crystal	symmetry	functional	result
GdCBr	C2/m	r2SCAN+rVV10	mean Bader basin volume (Gd) 16.6 Å³; mean Bader basin volume (C) 14.0 Å³; mean Bader basin volume (Br) 35.7 Å³
C1 Hf1 Sc1	No. 59	DFT-r2SCAN	mean Bader basin volume (Sc) 14.1 Å³; mean Bader basin volume (Hf) 20.3 Å³; mean Bader basin volume (C) 16.3 Å³